intermetallic Ta₂Nb₂Pt (space group Cm, #8), under uniaxial strain of +1.2% in the [010] direction by PBEsol → mean density of states in a window of roughly ±0.2 eV centred on E_F 0.788 states/eV per atom, strain energy per atom 1.383 meV atom⁻¹, axial stress under uniaxial loading (tensile positive) 2.050 GPa
LaTaO₄ (lanthanum tantalum oxide) (space group Cmc2₁, #36), under biaxial strain of -1.5% in the (100) plane by PET-MAD-S 1.6 (machine-learned potential) → strain energy per atom 3.991 meV atom⁻¹, average in-plane stress (tensile positive) -3.265 GPa
SrMo₂Si₂C (space group P4/mmm, #123), shear strain of +2.4% between the [100] and [001] directions by SCAN → theoretical electronic band gap 0.00 eV
ZnSiN₂ (space group R3m, #160) by QSGW → theoretical electronic band gap 2.98 eV
TiHfCN (space group Pmm2, #25) by PBEsol (remark: without LO-TO splitting) → highest Γ-point phonon frequency 553 cm^-1
H₂AlCoO₄ (space group Cm, #8) by optPBE-vdW → formation enthalpy -1.82 eV/atom
intermetallic HfPdZn₂ (space group F4̄3m, #216) by HSE06 → theoretical electronic band gap 0.00 eV
ordered Lu₃Al₀.₅Ga₀.₅N (space group Fm3̄m, #225) by rVV10+SOC → mean density of states in a window of roughly ±0.2 eV centred on E_F 0.378 states/eV per atom
Nb2O2IBr3 (space group P1), +1% uniaxial strain along [010] by rVV10 → strain energy per atom 0.645 meV atom⁻¹, axial stress under uniaxial loading (tensile positive) 0.849 GPa
ZrMoCN (space group P31m, #157) by PET-OMAD-S (machine-learned potential) → formation enthalpy -0.62 eV/atom
Mg4InSn (space group P4/mmm) by PBEsol → single-crystal elastic constant C33 62.86 GPa, single-crystal elastic constant C44 28.80 GPa, ν (Hill average) 0.275, v_L (polycrystal) 4.433 km/s, transverse wave speed c_T in a polycrystalline solid 2.471 km/s, Debye temperature derived from elastic moduli 277.9 K
Sr2AuO2I (space group R-3m) by PBEsol (remark: doubtful) → m_h* (harmonic average over directions) 6.011 mₑ